First-principles data

[r2SCAN+rVV10] cubic rocksalt (B1) Al₀.₆₇Sc₀.₃₃N with 8.33% gallium substitution on the cation sublattice, fully relaxed, single Al₂₈Sc₁₆Ga₄N₄₈ SQS: effective coordination number of Al = 5.9, mean bond length of Al = 2.071 Å, effective coordination number of Sc = 5.9, mean bond length of Sc = 2.165 Å, effective coordination number of Ga = 5.8, mean bond length of Ga = 2.108 Å